Computed values

- wurtzite AlN containing 16.7 at.% indium relative to total cations, (0001) film at -3% biaxial strain, one quasi-random Al40In8N48 cell, single domain: LDA (remark: not checked against measurements) elastic constant C11 404 GPa, elastic constant C12 178 GPa, elastic constant C13 118 GPa, elastic constant C33 434 GPa, elastic constant C44 87 GPa
- amorphous indium gallium zinc oxide with an atomic ratio of In:Ga:Zn = 1:1:2, Zn atom (neighbours O at 1.88, 1.91 and 1.94 Å; H at 1.73 Å; nearest metal Ga at 2.85 Å; 1.73 Å from the defect) at interstitial H (charge 0; as H on metal; nearest metals Zn at 1.7 Å, Zn at 2.0 Å, Ga at 2.6 Å, Ga at 3.3 Å and In at 3.3 Å): r²SCAN (remark: a learned potential made the glass; the structure isn't a minimum in HSE06; the isotropic part lacks core polarization; this form is never the stable one in HSE06) isotropic ⁶⁷Zn hyperfine coupling -48.2 MHz, principal ⁶⁷Zn hyperfine value (smallest in size) -31.7 MHz, principal ⁶⁷Zn hyperfine value (middle in size) -50.9 MHz, principal ⁶⁷Zn hyperfine value (largest in size) -62.2 MHz
- (-111)-oriented monoclinic HfO2 after surface hydroxylation (2.3 × 10¹⁴ terminal and 2.3 × 10¹⁴ bridging OH groups/cm²), surface O atom (bonded to H and 2 Hf; 0.3 Å below the adsorbate-free surface's top heavy atom) beside the adsorbed product of the step O-H* + Hf(OtBu)4 → O-Hf(OtBu)3* + tBuOH, coverage 0.76 per nm²: r²SCAN+rVV10 (remark: the product may have lower forms) bond length O-H 0.96 Å, shortest bond length O-Hf 2.23 Å, longest bond length O-Hf 2.28 Å
- free-standing wurtzite (P6_3mc) AlN(10-10) slab with 5 cation layers, bare: one-shot HSE06 on r²SCAN+rVV10 orbitals and geometries (remark: not checked against measurements; the k-mesh can miss a band edge) electron affinity (from the bulk band edge, mean of both faces) 1.37 eV